First-principles data

We ran optB88-vdW on rev-vdW-DF2 geometries on an ordered monolayer of the phosphonic acid C8H19O3P (R-PO(OH)2 → RPO3* + H2, R = octyl) on bare Ag(111) (3.47 molecules per nm², 1 per cell) (remark: not checked against measurements; noisy by about 0.05 eV) and found that its work function of the uncoated surface is 4.77 eV.
We ran LAK on r2SCAN geometries on a Zn atom (with a share of the trapped electrons; neighbours O at 1.91, 2.03 and 2.17 Å; nearest metal Zn at 2.55 Å; 1.9 Å from the defect) at an O vacancy holding one H (charge -1; as H on metal; the missing O was bonded to 1 In and 3 Zn; nearest metals Zn at 1.9 Å, Zn at 2.1 Å, Zn at 2.1 Å, In at 2.2 Å and Zn at 3.1 Å) in amorphous indium zinc oxide with an atomic In:Zn ratio of 1:3 (remark: such values missed their lab check; a learned potential made the glass; it may ionize in a larger cell; metals trap two of the electrons, and in HSE06 such forms are almost never as stable as charge +1) and found that its quadrupole coupling C_Q of ⁶⁷Zn is -24.7 MHz and its field-gradient asymmetry η is 0.75.
When GaN:Zn,Si (16.7 and 16.7 cat%, respectively), layered hexagonal structure with the layers fixed flat (in-plane cell vectors of the wurtzite phase's (0001) plane scaled by +2% biaxial strain, one special quasi-random Ga32Zn8Si8N48 cell) is calculated with r2SCAN+rVV10 (remark: not checked against measurements), the lattice constant a is 3.211 Å and the lattice constant c is 4.821 Å.
We ran binary-encounter-Bethe (BEB) theory on G0W0 levels//ωB97X-D3(BJ) on gaseous VS (name: vanadium monosulfide) (remark: not checked against measurements) and found that its total electron-impact ionization cross section at 50 eV is 9.43 Å², its total electron-impact ionization cross section at 70 eV is 9.52 Å², its total electron-impact ionization cross section at 100 eV is 9.02 Å², its total electron-impact ionization cross section at 200 eV is 7.03 Å², its total electron-impact ionization cross section at 500 eV is 4.11 Å² and its total electron-impact ionization cross section at 1000 eV is 2.49 Å².
We ran r2SCAN on r2SCAN+rVV10 geometries on a C atom (in C4H10AlO; bonded to H, O and 2 C) of the adsorbed product of the step O-H* + AlMe2(OiPr) → O-AlMe(OiPr)* + CH4 on monoclinic ZrO2(001) hydroxylated to 7.5 bridged OH groups/nm² (surface concentration Γ = 0.93 nm⁻²) (remark: the product may have lower forms) and found that its Bader charge of C (ground state) is 0.52 e, its Bader charge of C (with the core hole, counting its charge) is -0.56 e and its adsorbate's gain of Bader electrons with the core hole (which overstates the charge transfer) is 0.15.
When GaSb (F-43m) with Si on 3.12% of the Sb sites (5.5×10²⁰ cm⁻³) (periodic array of neutral dopants, at the undoped r2SCAN+rVV10 lattice, no spin-orbit coupling) is calculated with LAK on r2SCAN geometries (remark: the same calculation in HSE06 missed its lab check), the calculated change in the band gap (undoped host with as many holes in jellium) is -0.005 eV, the rise of the absorption edge (undoped host with as many holes in jellium) is 0.466 eV, the optical effective mass (undoped host with as many holes in jellium) is 0.326 m_e and the unscreened plasma energy (undoped host with as many holes in jellium) is 1.52 eV.
We ran rev-vdW-DF2//r2SCAN+rVV10 on the etch step (*Si)2(*SiH)Si• + FNO(g) → (*Si)2(*SiH)SiF + NO(g) (the dangling bond taking F from FNO) on hydrogen-passivated Si(100)-2×1 surface with one hydrogen atom on each dimer atom (1.18 nm² slab model) (remark: not checked against measurements; other bonds change too) and found that its reaction energy (from the separated reactants to the separated products) is -2.60 eV, its reaction energy (from the separated reactants to the adsorbed products, before desorption) is -4.18 eV and its desorption energy of the gaseous product is 1.58 eV.
When the reaction COOH* → CO* + OH* on Al/Cu-terminated η2-CuAl(001) (axes b < c < a) is calculated with rev-vdW-DF2 (remark: this method missed its lab check), the activation barrier from the adsorbed reactant is 0.64 eV.
When Si cluster model SiH(SiH3)2-H undergoing Si-H oxidation by H2O2 in water (2 additional explicit water molecules, 1 M etchant, stepwise oxidation) is calculated with LC-ωPBE-D3(BJ)/SMD//B3LYP-D4 (remark: this method missed its lab check), the Gibbs energy barrier at 25 °C (largest rise from the reactants or any minimum reached first) is 160.9 kJ/mol and the log10 of the Eyring rate per bond in s⁻¹ (25 °C, 1 mol/L of etchant) is -15.4.
When an N dangling bond (backed by two Si and one Ga) with O in place of the N near the interface of Si3N4 on the polar faces of Al0.25Ga0.75N (1.4 Å into the amorphous Si3N4 from interface 1, the metal face, (0001), of Al0.25Ga0.75N against Si3N4) is calculated with DFT-HSE06 (remark: one site in one model; the defect moves or rebonds away from this site), the net spin moment (charge state +1) is 1 μB, the length of the O atom's shortest bond, to Si (charge state +1) is 1.608 Å, the intrinsic atomic orbital (IAO) charge of the O atom (charge state +1) is -0.87 e and the largest Hirshfeld spin of one atom, on N (charge state +1) is 0.66 μB.
When gallium-site silicon next to gallium-site calcium in hexagonal GaN (charge 0, C1 symmetry, local vibrational mode: the 8th highest of 9, in a phonon gap) is calculated with DFT-r2SCAN, the share of the mode's kinetic energy (on the defect's Si) is 0.41, the share of the mode's kinetic energy (on an N 1.79 Å from the defect's Si) is 0.13, the share of the mode's kinetic energy (on an N 1.78 Å from the defect's Si) is 0.11, the share of the mode's kinetic energy (on an N 1.80 Å from the defect's Si) is 0.04, the share of the mode's kinetic energy (on a nearby Ca) is 0.03 and the angle of the motion from the c axis (for the defect's Si) is 85 degrees.
When aluminum-site tantalum in w-AlN (charge 0, spin 1, about C3v symmetry, nucleus: Al with 4 N at 1.86 to 1.90 Å, 3.19 Å from the atom with the most spin, mean of 6 alike) is calculated with PBEsol on HSE06 geometries (remark: the isotropic part lacks core polarization), the isotropic ²⁷Al hyperfine coupling a is 10.3 MHz and the axial ²⁷Al hyperfine coupling b (A∥ = a + 2b) is 0.71 MHz.
When the reaction Zr* + 4 F* + Si(CH3)3(OCH3)(g) → Zr vacancy + ZrF3(OCH3)(g) + SiF(CH3)3(g) at a top Zr atom (originally bonded to 6 F; already out on the surface, 6.4 Å from its lattice site) on fluorinated monoclinic ZrO2(-111), with 18.0 F per nm² (in a rebuilt form of the surface, 1.33 nm² cell) is calculated with rev-vdW-DF2//r2SCAN+rVV10 (remark: r2SCAN+rVV10 missed its lab check on which materials etch; the surface has many rebuilt forms, and lower ones may exist; the surface is metastable, as it has a lower form), the overall reaction energy per atom removed is 1.85 eV.
When an In atom (bonded to 4 O at 1.99 to 2.10 Å) in amorphous oxide with a metal composition of In:Ga:Zn = 2:1:2 (quenched sample no. 7, free of defects) is calculated with HSE06 on r2SCAN geometries (remark: such values missed their lab check, which had only other elements; a learned potential made the glass), the quadrupole coupling C_Q of ¹¹⁵In is -319 MHz.
We ran DFT-HSE06 on W substituting for Hf near the a-HfO2/a-SiO2 interface (0.3 Å from interface 2 in a-HfO2, coordinated by 7 O) (remark: one site in one model; this method missed its lab check) and found that its isotropic W-183 hyperfine coupling of the atom with the most spin (charge state +1) is -147.9 MHz.
We ran harmonic transition-state theory on r2SCAN+rVV10//rev-vdW-DF2 on the dissociation of adsorbed AlH2(N(CH3)3) into adsorbed AlH2 and adsorbed N(CH3)3 on Al-terminated NiAl(100) (remark: the same calculation in rev-vdW-DF2 missed its lab check on barriers; only an estimate, as no saddle converged) and found that its log10 of the forward rate constant in s⁻¹ (200 °C) is 2.5, its log10 of the forward rate constant in s⁻¹ (300 °C) is 4.4, its log10 of the forward rate constant in s⁻¹ (400 °C) is 5.8 and its log10 of the backward rate constant in s⁻¹ (300 °C, per site at unit coverages) is 5.2.